1. layered hexagonal phase of Al0.67Sc0.33N containing zinc at 2.08% and hafnium at 2.08% of the cation sites, constrained to stay flat, σ = 0, single SQS configuration, Al30Sc16HfZnN48: DFT-r2SCAN (remark: not checked against measurements) unit-cell edge length a 3.444 Å, lattice constant c 4.315 Å
2. bare amorphous InGaZnO4, gain peak (mostly the umbrella of CH3 bonded to Al) in the infrared difference spectrum (after less before, reacting groups only, field normal to the surface, 20 cm-1 line width) of the step AlMe2* → AlMe* + Me* (earlier: AlMe3 monomer dissociates at its bond to Me), 1.2 nm² cell: r2SCAN+rVV10 (remark: such values missed their lab check in r2SCAN+rVV10; one small patch, and a learned potential made the glass; the product may have lower forms) harmonic frequency 1200 cm^-1
3. bare Ta(110), surface Ta atom (bonded to 10 Ta, and to 2 Cl of the adsorbate; 0.1 Å above the adsorbate-free surface's top heavy atom) beside the adsorbed product of the step WCl5 → WCl4* + Cl*, coverage 0.81 per nm²: r2SCAN on r2SCAN+rVV10 geometries (remark: the product may have lower forms) Q_Bader of Ta (ground state) 0.19 e, Bader charge of Ta with the core hole (hole charge included) -0.48 e
4. amorphous HfO2 surface at a coverage of 6.7 OH per nm², surface Hf atom (bonded to 6 O, and to Cl of the adsorbate; 3.0 Å below the adsorbate-free surface's top heavy atom) beside intact adsorbed AlMeCl2, surface coverage 0.84 nm⁻²: PBEsol ΔSCF on r2SCAN+rVV10 geometries (remark: its lab check passed, but had no case like this; one small patch, and a learned potential made the glass; partly dissociated, with a bond stretched by over 18%; its calibration, in a metal, may not carry over; less sure for a transition metal in a compound) binding energy Eb of the hafnium 4f7/2 level with respect to the vacuum level of the surface without adsorbates (calibrated to one measured line) 20.63 eV
5. bond scission step AlCl3* → AlCl2* + Cl* on the Al/Sc-terminated (111) facet of Al3Sc at an initial coverage of 7.7 Br* per nm², supercell area of 1.16 nm²: r2SCAN+rVV10//rev-vdW-DF2 (remark: the same calculation in rev-vdW-DF2 missed its lab check on clean surfaces' barriers; the saddle has no imaginary mode on a rigid slab) reaction barrier measured from the adsorbed reactant 1.15 eV, TS energy vs. gas-phase reactant 0.46 eV
6. hexagonal gallium nitride, Si_Ga–N_i pair, charge +1, Cs symmetry, local vibrational mode: the 7th highest of 11, mostly of atoms other than the defect's N and Si, in a phonon gap: DFT-r2SCAN (remark: its lab check passed, but had no case like this) harmonic vibrational frequency 513 cm^-1
7. O-vacancy defect close to the Al2O3-on-GaAs(001) interface (GaAs termination: As), 2.5 Å inside the amorphous Al2O3 layer from interface 1, the top As-terminated (001) GaAs face, 3 Al neighbours bonded: DFT-HSE06 (remark: one site in one model) net spin moment of the cell at charge +1 1 μ_B, shortest distance between Al atoms on opposite sides of the vacancy, charge state +1 2.94 Å, Hirshfeld spin population of the most spin-polarized atom, Al, charge state +1 0.35 μ_B
8. hydroxylated α-cristobalite SiO2(101) (single silanols, 4.9 OH/nm²), band of the bend of OH bonded to Hf (one mode per cell) at the reacting site before the step O-Hf(C5H5)(NMe2)(OH)* + H2O → O-Hf(C5H5)(OH)2* + HNMe2 (earlier: HfCp(NMe2)3 binds at O-H and loses NMe2 as HNMe2, then H2O replaces the grafted group's NMe2 with OH, releasing HNMe2), 1.6 nm² surface cell: rev-vdW-DF2 (remark: such values missed their lab check in r2SCAN+rVV10; less sure, as it couples to atoms that were held) harmonic frequency 735 cm^-1
9. β-Si3N4(10-10) terminated by 4.5 NH2 and 4.5 NH per nm², after substitution of 1.5 NH2 per nm² by Br, reaction NH2(surface) + 1/2 Br2(g) → Br(surface) + 1/2 N2(g) + H2(g), 1.32 nm² supercell: rev-vdW-DF2//r2SCAN+rVV10 (remark: not checked against measurements) mean reaction energy between zero coverage and this coverage 0.24 eV
10. vanadium disilicide (space group #180), nitrogen diffusing interstitially, along the fastest axis, which lies in the (001) plane, N2 pressure of 1 bar, dilute-solution approximation, ignoring compound phases: RPBE + harmonic transition-state theory on rescaled r2SCAN geometries and vibrations (remark: not checked against measurements) log₁₀ of the permeability Φ (atoms m⁻¹ s⁻¹) at 100 °C -19.3, log₁₀ of the permeability Φ (atoms m⁻¹ s⁻¹) at 400 °C -2.9, log₁₀ of the permeability Φ (atoms m⁻¹ s⁻¹) at 800 °C 4.7
11. a-In–Ga–Zn–O with cation ratio In:Ga:Zn = 3:2:1, Zn atom (bonded to 5 O; 2.98 Å from the defect) at an O vacancy (charge +2; the missing O was bonded to 2 In, 1 Ga and 1 Zn; nearest metals In at 2.4 Å, In at 2.5 Å, Ga at 2.6 Å, Zn at 2.9 Å and Zn at 3.0 Å): DFT-r2SCAN (remark: such values missed their lab check; a learned potential made the glass) QCC C_Q for Zn-67 30.2 MHz, asymmetry parameter η of the electric field gradient tensor 0.42
12. clean, distorted cubic TaN(100) surface, surface Ta atom (bonded to 4 N, and to Cl of the adsorbate; 0.7 Å below the adsorbate-free surface's top heavy atom) beside reacted SiCl2 (split into ClSi (on N and Ta) and Cl (on Ta)), surface coverage 0.65 nm⁻²: PBEsol ΔSCF on r2SCAN+rVV10 geometries (remark: its lab check passed, but had no case like this; the thin slab distorts; the surface is metastable, as it has a lower form; includes a rearrangement of the slab; the slab is probably too thin, so it may be 0.4 eV off; its calibration, in a metal, may not carry over; other products may be lower) Ta 4f7/2 binding energy (referenced to the Fermi level, calibrated to one measured line) 23.23 eV
13. thermal ALD of Ni2Al3 on Al-terminated Ni2Al3(10-11) from Ni(dmap)2, then AlI3, then H2, doses: 10 Pa for 2 s then 100 Pa for 10 s then 100 Pa for 10 s, with 5 s purges, dmap: 1-dimethylamino-2-propoxide: a mean-field microkinetic model on optB88-vdW//rev-vdW-DF2 (worse than guessing on published processes) (remark: this model missed its lab check; growth from the precursor alone may be false; the precursor already loosens a ligand as it lands; the model has no sink for the precursor's carbon, so any that stays limits growth; saturation is unsure, as dense layers rebuild the surface; self-limited growth, off the film's composition, with solid Al2O3 favoured; not yet steady) net Al growth per cycle at 400 °C 0.045 atoms/nm², net Ni growth per cycle at 400 °C 1.5 atoms/nm²
14. Mo(110) (clean), band of the rock of CH3 bonded to N (the highest in wavenumber of 4 such; one mode per cell) at the reacting site before the step NMe2* → NMe* + CH3* (earlier: NMe2 is adsorbed alone), 1.1 nm² surface cell: r2SCAN+rVV10 (remark: such values missed their lab check in r2SCAN+rVV10) harmonic frequency 1195 cm^-1, ν̃_harm with H replaced by ²H 1061 cm^-1
15. hydroxylated monoclinic ZrO2(001), with 7.5 bridging OH per nm², Hf atom (in C6H16HfN2; bonded to 2 N, and to 3 O of the surface) of the adsorbed product of the step O-H* + O-Hf(NEtMe)3* → (O)2Hf(NEtMe)2* + HNEtMe (earlier: Hf(NEtMe)4 binds at O-H and loses NEtMe as HNEtMe), coverage 0.93 per nm²: r2SCAN ΔSCF on r2SCAN+rVV10 geometries (remark: its lab check passed, but had no case like this; its calibration, in a metal, may not carry over; the product may have lower forms; less sure for a transition metal in a compound) binding energy Eb of the hafnium 4f7/2 level with respect to the vacuum level of the surface without adsorbates (calibrated to one measured line) 20.67 eV
16. ditungsten nitride (space group #141), free-standing (001) slab, 0.79 nm thick,, 12 atomic layers, both faces W-terminated and cut 0.14 Å above the next N layer, T = 300 K, current along the less conductive in-plane <100> axis: PBEsol on rescaled r2SCAN geometries (remark: not checked against measurements) width-normalized ballistic conductance 4.95 G₀/nm, ballistic conductance per unit area 0.490 ×10¹⁵ S/m², specific ballistic conductance (G/A) divided by its bulk value 0.535, conductivity normalised by its bulk value at the same constant τ 0.404
17. one extra Cs atom in porous carbon-doped silicon oxide (SiCOH) with two methyl groups for each three Si, midgap Fermi level: HSE06 on r2SCAN geometries (remark: not checked against measurements; the glass is a bond-switching model) charge state with the lowest formation energy 1 e
18. nickel monoaluminide (space group #221), molybdenum atoms randomly occupying nickel lattice sites, concentration 12% on the nickel sublattice, 6.1 per 100 sites overall, frozen ions, orientationally averaged: r2SCAN + Kubo-Greenwood on PBEsol geometries residual electrical resistivity 66.2 μΩ cm, specific residual resistivity of the defects ρ0/c 11 μΩ cm per % of sites
19. Ta segregated at the Σ9 (114)[1-10] symmetric tilt grain boundary in bcc W, W substitutional site, 2.0 Å off the boundary plane, 1 solute/0.85 nm²: DFT-r2SCAN (remark: this method missed its lab check) dopant or impurity segregation energy, bulk W substitutional site as zero (negative if trapped) 0.16 eV
20. the reaction MoH2(cyclo[CCHCHCHCH])(Cp)* → MoH2(Cp)* + cyclo[CCHCHCHCH]* on Mo/N-terminated β-Mo2N(001): rev-vdW-DF2 (remark: this method puts whole depositions too far uphill; an adsorbate's ring lies on the surface, and has nearly left its metal) reaction energy with each species adsorbed separately -0.32 eV
21. perovskite SrZrO3 with 2 Na substituting for Sr and 1 O vacancy per 8 formula units, cell relaxed to zero stress, most favorable configuration found, in space group Pm, pseudocubic coordinate system with a ≤ b ≤ c: DFT-PBEsol (remark: the same calculation in PBEsol on the r2SCAN+rVV10 structure missed its lab check) electronic contribution to the permittivity along a 4.54, ion-clamped dielectric constant along b 4.54, high-frequency dielectric constant along c 4.44
22. a-In–Ga–Zn–O with cation ratio In:Ga:Zn = 2:1:2, O atom (bonded to 3 In and 1 Zn; 2.52 Å from the defect) at interstitial H (charge -1; as H on metal; nearest metals In at 1.8 Å, In at 2.2 Å, Ga at 2.7 Å, Zn at 2.8 Å and Ga at 2.9 Å): DFT-r2SCAN (remark: not checked against measurements; a learned potential made the glass; usually not the lowest form at this charge; without the cell's charged background, about 0.2 eV higher per unit of positive charge; with the core hole its sign may differ) O 1s binding energy shift in the initial-state approximation, relative to the O mean in the pristine film -0.23 eV, defect-induced initial-state shift in the O 1s binding energy of the same atom -0.51 eV
23. short-circuited Pt/BaTiO3/Pt heterostructure (tetragonal P4mm film, all layers (001)-oriented), 17 cation layers with BaO termination, fcc Pt coherently strained to the film in-plane, ideal abrupt interfaces, single domain, full Sr substitution of the outermost cation plane at the top interface, polarization pointing to the top interface, plane 1 at the bottom interface: r2SCAN+rVV10 (remark: not checked against measurements) layer-resolved out-of-plane cation–anion polar shift (cation layer 1) 0.31 Å, layer-resolved out-of-plane cation–anion polar shift (cation layer 2) 0.10 Å, layer-resolved out-of-plane cation–anion polar shift (cation layer 3) 0.14 Å, layer-resolved out-of-plane cation–anion polar shift (cation layer 4) 0.14 Å, layer-resolved out-of-plane cation–anion polar shift (cation layer 5) 0.12 Å, layer-resolved out-of-plane cation–anion polar shift (cation layer 6) 0.14 Å
24. the second intermediate in the aqueous cleavage of the Si-P bond of SiF3-PH2 (a cluster model of phosphorus-doped silicon) by HF, 3 further explicit waters, etchant at 1 mol/L, associative path; at this point: adduct: ωB97M-V/SMD//B3LYP-D4 WBI(Si–P_leaving) 0.57, intrinsic atomic orbital (IAO) charge on the Si center 1.96 e, q_IAO(leaving P) 0.28 e
25. zinc blende AlN co-doped with 12.5% Ga and 12.5% La on the cation sites, σ = 0, single SQS configuration, Al36Ga6La6N48: DFT (LDA) (remark: not checked against measurements) unit-cell edge length a 4.493 Å
26. bare InAs(110) surface, Cl atom (in ClMoO2; bonded to Mo) of the adsorbed product of the step MoO2Cl2 → MoO2Cl* + Cl*, surface coverage 0.64 nm⁻²: r2SCAN ΔSCF on r2SCAN+rVV10 geometries (remark: not checked against measurements; the product may have lower forms) Cl 2p3/2 CLS in the initial-state approximation, relative to Cl bonded to Mo in isolated MoO2Cl2 molecules -0.24 eV
27. fluorinated rutile SnO2(110) (9.3 F/nm²), reaction Sn(OCH3)2* + F* + Si(CH3)3(OCH3)(g) → Sn(OCH3)3* + SiF(CH3)3(g) at a top Sn atom (originally bonded to 5 O and 1 F), 1.29 nm² supercell: HSE06-D3(BJ)//r2SCAN+rVV10 (remark: not checked against measurements; a state may be metastable; sensitive to the slab's thickness; the last uptake includes an O atom's return to its site) reaction energy ΔE for taking up the ligand 0.82 eV
28. dissociation of adsorbed Si3H8 into SiH3SiH2SiH2* and H* on Si-terminated TaSi2(10-12) bearing 7.9 CH3O per nm², supercell area of 1.53 nm²: optB88-vdW//rev-vdW-DF2 (remark: the same calculation in rev-vdW-DF2 missed its lab check on clean surfaces' barriers; the surface itself rearranges; the layer rearranges into a lower form than its reference; an adsorbed state may be short-lived; it may split as it lands; the layer has a lower arrangement that the search missed; counts from the reactant's rearranged layer; the top may be too high, as its layer is in a higher form than the reactant's; the search may have missed a lower arrangement of the layer; may include a further rebuilding of the surface; getting through the layer probably has a higher barrier) reaction barrier measured from the adsorbed reactant 1.38 eV
29. iridium (space group #225), Ca impurity: DFT-r2SCAN (remark: this method missed its lab check on differences between solutes) equilibrium Ea for diffusion via vacancies, from the ground-state site 3.78 eV
30. interstitial H near the interface of HfO2 on GaN(0001), 1.2 Å into the GaN from interface 1, the Ga face, (0001), of GaN against HfO2, bonded to 1 N at charge +1, bonded to 1 Ga + 1 Hf at charge -1: HISS (remark: one site in one model; a metastable level in HSE06; includes a wider rearrangement of the stack; the H stays a proton, with its electrons on the stack's own atoms; its depth differs with its charge; the same calculation in HSE06 missed its lab check) (0/-1) charge transition level above the VBM of GaN 1.79 eV
31. H-decorated V_N near the interface between Al2O3 and GaN(0001), 1.5 Å from the Al2O3/Ga-face GaN(0001) interface (interface 1), on the GaN side: DFT-HSE06 (remark: one site in one model; its depth differs with its charge) net spin moment of the cell at charge -1 1 μ_B, nearest-neighbour distance of the H atom (H–Ga), q = -1 1.633 Å, Q(H) from IAO analysis, charge state -1 -0.15 e, Hirshfeld spin population of the most spin-polarized atom, Ga, charge state -1 0.20 μ_B
32. beta-gallium(III) oxide (space group #12), N_O–Sn_Ga pair, energetically preferred configuration in each charge state: DFT-HSE06 (remark: the supercell may bias an open shell's anisotropy; not checked against measurements) biaxial strain coefficient of the formation energy ((001) plane, tensile strain positive) in charge state +1, Fermi energy at the valence-band maximum -170 meV/%, formation energy change per unit tensile strain under [100] uniaxial stress, q = +1, EF at the valence band maximum -37 meV/%